First-principles data

free-standing ZrO2 slab (parent phase: tetragonal P42/nmc, orientation: (001), cation layers: 6), Miller indices referred to a 3.6 × 3.6 × 5.2 Å cell, 4 H2O adsorbed per 26 Å² surface cell on each side | HSE06 on r²SCAN+rVV10 geometries (remark: not checked against measurements; it may have no barrier to the lower form; some molecules are loosely bound and turn easily; sensitive to the arrangement of H; only metastable; the k-mesh can miss a band edge) | Eea relative to the bulk conduction-band edge (mean of both sides): 2.55 eV
bare TiN(100) slab, bis(cyclopentadienyl)ruthenium adsorbed on a full inhibitor layer of acetic acid (bound by AcOH → C2H3O2* + ½ H2; 5.6 per nm²), less one molecule per cell,, supercell area of 1.78 nm² | r²SCAN+rVV10 | shortest distance from the molecule's C to the surface's Ti: 3.13 angstrom | precursor Ru height relative to the top of the undisturbed layer (highest heavy atom): 0.8 angstrom | net molecular charge in the adsorbed state (Bader partitioning): 0.01 e